DFT results

monoclinic (P21/c) HfO2 with Se on 3.12% of the anion sites, stress-free, Hf32O62Se2 cell by PBEsol (remark: not checked against measurements) => energy difference from the polar Pca2_1 phase, E − E(Pca2_1) -67.6 meV per formula unit
monoclinic (P21/c) HfO2 with Eu on 12.5% of the cation sites and compensating vacancies on 3.12% of the O sites, stress-free, one quasi-random Hf28Eu4O62 cell by r2SCAN+rVV10 (remark: not checked against measurements) => energy difference from the polar Pca2_1 phase, E − E(Pca2_1) -15.4 meV per formula unit
non-polar orthorhombic (Pbcn) Hf0.5Zr0.5O2 with Mg on 3.12% of the cation sites and Ta on 6.25% of the cation sites, stress-free, one quasi-random Zr15Hf14Ta2MgO64 cell by r2SCAN (remark: not checked against measurements) => energy difference from the polar Pca2_1 phase, E − E(Pca2_1) 29.8 meV per formula unit
(Sc, Cl)-codoped Hf0.5Zr0.5O2 in the antipolar Pbca structure (6.25% cation and 3.12% anion substitution, respectively), stress-free, one quasi-random Hf15Zr15Sc2O62Cl2 cell by LDA (remark: not checked against measurements) => energy difference from the polar Pca2_1 phase, E − E(Pca2_1) -17.6 meV per formula unit